DFT results

Hf20C16Sb8I [P-3m1]
functional: r2SCAN+rVV10
crystal density: 9.99 g/cm3
crystal binding energy relative to isolated atoms: 7.15 eV per atom
electronic density of states at the Fermi level N(E<sub>F</sub>): 0.204 per eV per atom

Gd<sub>8</sub>Fe<sub>7</sub>O<sub>24</sub> [P-1, triclinic]
functional: r²SCAN
bulk modulus: 160 GPa

Zr2N [Fd-3m]
functional: r²SCAN
volume per atom: 16.3 Å^3/atom

CoNi<sub>2</sub>Ir<sub>5</sub> [P-4m2, tetragonal]
functional: r²SCAN
bulk modulus: 301 GPa